formula & space group & system & theory & remark & result \\
\hline
Cd2Zn3S4Se & R3m & - & DFT (r2SCAN) & - & lowest optical-branch frequency at the BZ center (negative for an imaginary mode) 32.64 1/cm; direction-averaged optical dielectric constant 5.650; n$_{avg}$ (long-wavelength limit, mean over directions) 2.377 \\
lonsdaleite (C) & P6$_{3}$/mmc, #194 & +2% biaxial strain in the (0001) plane, other dimensions held & DFT-PBE & - & lowest optical-branch frequency at the BZ center (negative for an imaginary mode) 519.9 1/cm \\
Co$_{2}$PtNiGe$_{8}$ (cobalt platinum nickel germanide) & C2/m, #12 & - & PET-OMat-S (machine-learned potential) & - & lowest optical-branch frequency at the BZ center (negative for an imaginary mode) 61.39 1/cm \\
Sr$_{2}$BiTaO$_{6}$ (strontium bismuth tantalum oxide) & P4/mmm, #123 & - & BLYP & - & lowest optical-branch frequency at the BZ center (negative for an imaginary mode) -235.6 1/cm \\
In$_{2}$AlP$_{3}$ (indium aluminum phosphide) & Imm2, #44 & - & DFT-PBEsol & - & lowest optical-branch frequency at the BZ center (negative for an imaginary mode) 66.95 1/cm \\
SrBi$_{2}$O$_{6}$ (strontium bismuth oxide) & P$\bar{3}$1m, #162 & - & DFT-PBEsol & - & lowest optical-branch frequency at the BZ center (negative for an imaginary mode) 81.73 1/cm; direction-averaged optical dielectric constant 4.470; n$_{avg}$ (long-wavelength limit, mean over directions) 2.114 \\
L10 PtZn & P4/mmm, #123 & +2% biaxial strain in the (001) plane, other dimensions held & DFT (LDA) & - & lowest optical-branch frequency at the BZ center (negative for an imaginary mode) 151.3 1/cm \\
tetragonal HgS4Sc2 & P-42m & - & DFT-PBE & - & lowest optical-branch frequency at the BZ center (negative for an imaginary mode) 41.49 1/cm; direction-averaged optical dielectric constant 5.998; n$_{avg}$ (long-wavelength limit, mean over directions) 2.449 \\
MoSTe & R3m, #160 & - & optB88-vdW & - & lowest optical-branch frequency at the BZ center (negative for an imaginary mode) 155.4 1/cm \\
K$_{2}$HF & P4/mmm, #123 & - & DFT-PBEsol & - & lowest optical-branch frequency at the BZ center (negative for an imaginary mode) 91.85 1/cm; direction-averaged optical dielectric constant 2.404; n$_{avg}$ (long-wavelength limit, mean over directions) 1.550; birefringence (n$_{e}$ − n$_{o}$) -0.010 \\
BeZnSe2 & P3m1 & +3% shear strain between [0001] and [11-20] & revPBE & doubtful & lowest optical-branch frequency at the BZ center (negative for an imaginary mode) 70.93 1/cm \\
W-Mo compound WMo$_{2}$ & Fmmm, #69 & +0.75% biaxial strain in the (001) plane & EAM (force field) & - & lowest optical-branch frequency at the BZ center (negative for an imaginary mode) 126.8 1/cm \\
ordered Mg$_{0.25}$Cd$_{0.25}$Zn$_{0.5}$Se & Pm, #6 & - & DFT-PBEsol & - & lowest optical-branch frequency at the BZ center (negative for an imaginary mode) 37.36 1/cm \\
GaB$_{2}$As$_{3}$ & Imm2, #44 & +0.5% biaxial strain in the (001) plane & DFT-PBE & - & lowest optical-branch frequency at the BZ center (negative for an imaginary mode) 97.84 1/cm \\
CaPbHf$_{2}$O$_{6}$ (calcium lead hafnium oxide) & P4mm, #99 & - & MACE-MPA-0 (machine-learned potential) & - & lowest optical-branch frequency at the BZ center (negative for an imaginary mode) -48.57 1/cm \\
W2CrTeO12 & Imm2 & - & PET-OMat-S (machine-learned potential) & - & lowest optical-branch frequency at the BZ center (negative for an imaginary mode) -235.7 1/cm \\